compound & case & method & remark & change in adsorption energy relative to the clean surface (positive = weaker binding) [eV] \\
\hline
atomic H adsorbed on Ru(10-15) precovered with 1.8 dmbd per nm² & 1.69 nm² cell, dmbd: 2,3-dimethylbutadiene & RPBE//rev-vdW-DF2 & the same calculation in rev-vdW-DF2 missed its lab check on clean surfaces; the clean surface's cell may differ in width & 0.01 \\
HCO adsorbed on a (110) molybdenum surface already carrying 2.3 acetylacetonate groups per square nanometer & 1.75 nm² cell, acac: acetylacetonate & rev-vdW-DF2 & this method missed its lab check on clean surfaces; the layer rearranges into a higher form than its reference, and a lower one may exist; the layer has a lower arrangement that the search missed; the clean surface's cell may differ in width & 0.37 \\
adsorbed Ni(CH$_2$CHCH$_2$)$_2$ on NiAl(110) (mixed Al/Ni termination, Al precoverage 12.8 nm⁻²) & slab cell with a surface area of 0.94 nm² & RPBE//rev-vdW-DF2 & the same calculation in rev-vdW-DF2 missed its lab check on clean surfaces; the surface itself rearranges; it binds differently on the clean surface & -1.40 \\
N$_2$H$_4$ on Rh(211) with 1.7 preadsorbed MeCp ligands per nm² & slab cell with a surface area of 1.78 nm² & optB88-vdW//rev-vdW-DF2 & the same calculation in rev-vdW-DF2 missed its lab check on clean surfaces; the layer has a lower arrangement that the search missed; the clean surface's cell may differ in width & 0.25 \\